{"formula": "RuAl2", "sg": "Fddd", "case": "-2% biaxial strain in the (001) plane", "xc": "r2SCAN meta-GGA", "ΔE vs. the undeformed cell [meV/atom]": 14.30, "average in-plane stress (tensile positive) [GPa]": -8.730}
{"formula": "ordered Cd0.5Zn0.5Se", "sg": "P-4m2", "case": "+1% (001) biaxial strain", "xc": "Stillinger-Weber (force field)", "ΔE vs. the undeformed cell [meV/atom]": 1.614, "average in-plane stress (tensile positive) [GPa]": 1.016}